Mg15V2O18 (C2/m, No. 12) by r2SCAN+U (on a learned potential's structures, which DFT didn't relax again where its forces were small, with any size correction from that potential's own relaxations) -> interstitial Cu migration barrier along the lowest-energy path 3.43 eV
Sr4MnTi3O12 (Im-3m, No. 229) by r2SCAN+U (on a learned potential's structures, which DFT didn't relax again where its forces were small, with any size correction from that potential's own relaxations) (remark: here with no correction for the supercell's size) -> interstitial Cu migration barrier along the lowest-energy path 1.62 eV